Q: What does ωB97M-V/SMD//B3LYP-D4 with no outer waters give for the formation of [Zn(CH3S)(H2O)4]⁺ from [Zn(H2O)6]²⁺ and CH3S⁻ with release of 2 H2O in aqueous solution (ligand, in any protonation state: methanethiolate) (remark: this method missed its lab check; the method's mean absolute error on like measurements is 8.1 log units)?
A: The log10 of the association constant at 25 °C is 15.6 and the Δ_rG⦵(25 °C) is -89.1 kJ/mol.

Q: What does hybrid DFT (HSE06) give for an O vacancy with added 2 H near the interface of amorphous SiO2 on amorphous InGaZnO4 (5.6 Å into the amorphous SiO2 from interface 1) (remark: one site in one model; not checked against measurements)?
A: The −ΔE for the capture of 2 free H atoms, with q = +2 before and after capture is 5.28 eV, the −ΔE for the capture of 2 free H atoms, with q = +1 before and after capture is 4.19 eV and the −ΔE for the capture of 2 free H atoms, with q = 0 before and after capture is 4.89 eV.

Task: estimate the r2SCAN with HSE06 band edges result for Zr-site Al in monoclinic zirconium(IV) oxide in P2_1/c (growth conditions chosen to minimise the dopant's formation energy, chemical potentials of -6.62 eV (Al) and -9.04 eV (Zr) referenced to the elements) (remark: not checked against measurements).
Answer: ΔE_f(q = +1) with the Fermi energy at the VBM 1.60 eV, ΔE_f(q = 0) with the Fermi energy at the VBM 2.91 eV, ΔE_f(q = -1) with the Fermi energy at the VBM 3.88 eV and formation energy for E_F in the middle of the band gap 1.27 eV

Q: What does r2SCAN+rVV10 give for P21/c Hf0.5Zr0.5O2 with 12.5% of the cations replaced by In and 12.5% by Ta (fully relaxed, single Hf12Zr12In4Ta4O64 SQS)?
A: The monoclinic β angle is 98.9 ° and the cell volume per cation is 34.44 Å3.

Q: What does hybrid DFT (HSE06) give for a F–vacancy defect pair (F_{O}–V_{In}) in bixbyite diindium trioxide (charge -1, spin 1/2, on the In site with 6 O at a mean 2.19 Å, about C1 symmetry, nucleus: F with 3 In at 2.21 to 2.31 Å, part of the defect, 4.61 Å from the atom with the most spin) (remark: this charge is never the stable one; in a test radical the isotropic part was over 25% off the all-electron value)?
A: The ¹⁹F isotropic hyperfine interaction A_iso is -0.35 MHz and the ¹⁹F dipolar hyperfine coupling T (A∥ = A_iso + 2T) is 0.71 MHz.

Q: What does HSE06 on r2SCAN geometries give for an O atom (bonded to 1 In, 1 Ga and 1 Zn; 3.14 Å from the defect) at an O vacancy (charge +2; the missing O was bonded to 1 In, 1 Ga and 2 Zn; nearest metals Zn at 2.1 Å, In at 2.5 Å, Ga at 2.6 Å, Zn at 2.7 Å and Zn at 3.5 Å) in amorphous In-Ga-Zn oxide (In:Ga:Zn = 4:2:3) (remark: such values missed their lab check; a learned potential made the glass; includes a lasting rearrangement of the glass)?
A: The ¹⁷O NMR quadrupolar coupling parameter C_Q is 6.27 MHz.

Task: estimate the DFT-PBEsol result for polar orthorhombic (Pca21) Hf0.5Zr0.5O2 with Mg on 3.12% of the cation sites and compensating vacancies on 1.56% of the O sites ((111) film under +3% biaxial strain, one quasirandom Zr16Hf15MgO63 supercell, lowest of the unconstrained polarization-reversal paths found, 32 f.u. reversed) (remark: not checked against measurements).
Answer: ferroelectric switching barrier 22.5 meV per formula unit

Q: What does rev-vdW-DF2 give for CH3C(CH)OH/Ni(111)?
A: The minimum adsorbate–surface C–Ni distance is 1.91 Å, the minimum adsorbate–surface H–Ni distance is 1.72 Å, the longest C-H bond length in the adsorbate is 1.17 Å, the largest C-C bond length inside the adsorbate is 1.49 Å, the internal C-O bond length of the adsorbate is 1.34 Å and the internal O-H bond length of the adsorbate is 1.00 Å.